* amorphous Ga-Zn-O with Ga:Zn = 5:1, O atom (neighbours Ga at 1.82 Å (which has 4 O), Ga at 1.86 Å (3 O), Zn at 1.95 Å (3 O); 2.93 Å from the defect) at an O vacancy (charge 0; the missing O was bonded to 3 Ga; nearest metals Ga at 1.4 Å, Ga at 1.6 Å, Ga at 2.6 Å, Ga at 3.3 Å and Ga at 3.3 Å), 1 eV line broadening, absolute energy scale set by the measured peak of ZnO: r2SCAN with a full core hole (remark: such values missed their lab check; a learned potential made the glass; includes a lasting rearrangement of the glass) onset of the O K-edge absorption (where the cross-section reaches 0.25 Mb) 532.71 eV, centroid of the O K-edge absorption (over 528 to 548 eV) 538.81 eV, peak energy of the O K-edge absorption (1st of 3 peaks) 534.4 eV, peak energy of the O K-edge absorption (2nd of 3 peaks) 537.1 eV, peak energy of the O K-edge absorption (3rd of 3 peaks) 541.6 eV
* amorphous Ga-Zn oxide (Ga:Zn = 2:1), O atom (neighbours Ga at 1.84 Å (which has 4 O), Ga at 1.84 Å (5 O), Zn at 2.05 Å (4 O)), defect-free, quenched sample 5, 1 eV broadening, energy scale calibrated to ZnO's measured peak: r2SCAN with a full core hole (remark: such values missed their lab check; a learned potential made the glass) onset of the O K-edge absorption (where the cross-section reaches 0.25 Mb) 532.41 eV, centroid of the O K-edge absorption (over 528 to 548 eV) 538.69 eV, peak energy of the O K-edge absorption (1st of 2 peaks) 535.3 eV, peak energy of the O K-edge absorption (2nd of 2 peaks) 537.8 eV
* amorphous oxide with a metal composition of In:Ga:Zn = 1:4:1, O atom (neighbours Ga at 1.85 Å (which has 4 O), Ga at 1.85 Å (4 O), Ga at 1.92 Å (5 O)), pristine, quenched model 1, 1 eV broadening, energies calibrated against the measured ZnO peak: r2SCAN with half a core hole (remark: such values missed their lab check; a learned potential made the glass) onset of the O K-edge absorption (where the cross-section reaches 0.25 Mb) 533.58 eV, centroid of the O K-edge absorption (over 528 to 548 eV) 539.42 eV, peak energy of the O K-edge absorption (the only peak) 537.1 eV
* amorphous Ga-Zn-O with Ga:Zn = 1:2, O atom (neighbours Zn at 1.91 Å (which has 4 O), Zn at 1.91 Å (4 O), Zn at 1.95 Å (4 O)), pristine, quenched model 4, 1 eV broadening, energies calibrated against the measured ZnO peak: r2SCAN with a full core hole (remark: such values missed their lab check; a learned potential made the glass) onset of the O K-edge absorption (where the cross-section reaches 0.25 Mb) 531.69 eV, centroid of the O K-edge absorption (over 528 to 548 eV) 538.41 eV, peak energy of the O K-edge absorption (1st of 4 peaks) 533.9 eV, peak energy of the O K-edge absorption (2nd of 4 peaks) 536.4 eV, peak energy of the O K-edge absorption (3rd of 4 peaks) 540.7 eV, peak energy of the O K-edge absorption (4th of 4 peaks) 544.7 eV
* amorphous In-Ga-O with In:Ga = 3:1, O atom (neighbours In at 2.07 Å (which has 6 O), In at 2.09 Å (6 O), In at 2.19 Å (6 O)), pristine, quenched model 8, 1 eV broadening, energies calibrated against the measured ZnO peak: LAK with a full core hole on r2SCAN geometries (remark: such values missed their lab check; a learned potential made the glass) onset of the O K-edge absorption (where the cross-section reaches 0.25 Mb) 530.85 eV, centroid of the O K-edge absorption (over 528 to 548 eV) 538.37 eV, peak energy of the O K-edge absorption (1st of 4 peaks) 532.4 eV, peak energy of the O K-edge absorption (2nd of 4 peaks) 538.3 eV, peak energy of the O K-edge absorption (3rd of 4 peaks) 544.7 eV, peak energy of the O K-edge absorption (4th of 4 peaks) 546.6 eV
* amorphous In-Zn-O with In:Zn = 1:3, O atom (neighbours Zn at 1.91 Å (which has 4 O), Zn at 1.91 Å (4 O), In at 2.05 Å (6 O)), pristine, quenched model 6, 1 eV broadening, energies calibrated against the measured ZnO peak: r2SCAN with a full core hole (remark: such values missed their lab check; a learned potential made the glass) onset of the O K-edge absorption (where the cross-section reaches 0.25 Mb) 531.37 eV, centroid of the O K-edge absorption (over 528 to 548 eV) 538.47 eV, peak energy of the O K-edge absorption (1st of 2 peaks) 532.9 eV, peak energy of the O K-edge absorption (2nd of 2 peaks) 536.6 eV
* amorphous In-Ga-Zn oxide (In:Ga:Zn = 2:3:1), O atom (of a hydroxyl; neighbours Ga at 2.02 Å (which has 5 O), Ga at 2.06 Å (5 O), Zn at 2.06 Å (5 O); H at 0.985 Å; 0.98 Å from the defect) at interstitial H (charge +1; as a hydroxyl; nearest metals Ga at 2.6 Å, Zn at 2.6 Å, Ga at 2.6 Å, Ga at 2.9 Å and Ga at 3.3 Å), 1 eV broadening, energy scale calibrated to ZnO's measured peak: LAK with a full core hole on r2SCAN geometries (remark: such values missed their lab check; a learned potential made the glass) onset of the O K-edge absorption (where the cross-section reaches 0.25 Mb) 534.11 eV, centroid of the O K-edge absorption (over 528 to 548 eV) 539.90 eV, peak energy of the O K-edge absorption (1st of 3 peaks) 536.2 eV, peak energy of the O K-edge absorption (2nd of 3 peaks) 537.9 eV, peak energy of the O K-edge absorption (3rd of 3 peaks) 543.0 eV
* am-Ga$_{2}$O$_{3}$, O atom (neighbours Ga at 1.84 Å (which has 4 O), Ga at 1.85 Å (4 O), Ga at 2.13 Å (5 O)), pristine, quenched model 7, 1 eV broadening, energies calibrated against the measured ZnO peak: r2SCAN with a full core hole (remark: such values missed their lab check; a learned potential made the glass) onset of the O K-edge absorption (where the cross-section reaches 0.25 Mb) 532.59 eV, centroid of the O K-edge absorption (over 528 to 548 eV) 538.80 eV, peak energy of the O K-edge absorption (1st of 3 peaks) 534.3 eV, peak energy of the O K-edge absorption (2nd of 3 peaks) 538.3 eV, peak energy of the O K-edge absorption (3rd of 3 peaks) 543.7 eV
* amorphous InGaZnO4 (cooled at 3 K/ps), O atom (neighbours Ga at 1.88 Å (which has 4 O), Ga at 2.03 Å (5 O), In at 2.12 Å (5 O); 2.09 Å from the defect) at an O vacancy (charge +2; the missing O was bonded to 1 In, 1 Ga and 2 Zn; nearest metals Ga at 1.9 Å, In at 2.1 Å, Zn at 2.5 Å, Zn at 2.5 Å and In at 3.7 Å), 1 eV broadening, energy scale calibrated to ZnO's measured peak: r2SCAN with half a core hole (remark: such values missed their lab check; a learned potential made the glass) onset of the O K-edge absorption (where the cross-section reaches 0.25 Mb) 531.52 eV, centroid of the O K-edge absorption (over 528 to 548 eV) 538.92 eV, peak energy of the O K-edge absorption (1st of 2 peaks) 534.2 eV, peak energy of the O K-edge absorption (2nd of 2 peaks) 542.9 eV
* amorphous In2O3, O atom (neighbours In at 2.05 Å (which has 4 O), In at 2.09 Å (5 O), In at 2.10 Å (6 O); 2.91 Å from the defect) at an O vacancy (charge 0; the missing O was bonded to 4 In; nearest metals In at 1.9 Å, In at 2.1 Å, In at 2.3 Å, In at 2.8 Å and In at 3.9 Å), 1 eV broadening, energy scale calibrated to ZnO's measured peak: LAK with a full core hole on r2SCAN geometries (remark: such values missed their lab check; a learned potential made the glass; the structure isn't a minimum in HSE06; it may ionize in a larger cell) onset of the O K-edge absorption (where the cross-section reaches 0.25 Mb) 530.91 eV, centroid of the O K-edge absorption (over 528 to 548 eV) 538.44 eV, peak energy of the O K-edge absorption (1st of 2 peaks) 533.8 eV, peak energy of the O K-edge absorption (2nd of 2 peaks) 538.4 eV
* amorphous Ga-Zn-O with Ga:Zn = 1:1, O atom (neighbours Ga at 1.85 Å (which has 4 O), Ga at 1.86 Å (5 O), Zn at 2.00 Å (4 O); 1.65 Å from the defect) at an O vacancy (charge +2; the missing O was bonded to 2 Ga and 1 Zn; nearest metals Zn at 1.8 Å, Ga at 2.0 Å, Ga at 2.4 Å, Ga at 3.0 Å and Zn at 3.2 Å), 1 eV line broadening, absolute energy scale set by the measured peak of ZnO: r2SCAN with a full core hole (remark: such values missed their lab check; a learned potential made the glass) onset of the O K-edge absorption (where the cross-section reaches 0.25 Mb) 532.46 eV, centroid of the O K-edge absorption (over 528 to 548 eV) 538.83 eV, peak energy of the O K-edge absorption (1st of 2 peaks) 533.9 eV, peak energy of the O K-edge absorption (2nd of 2 peaks) 539.6 eV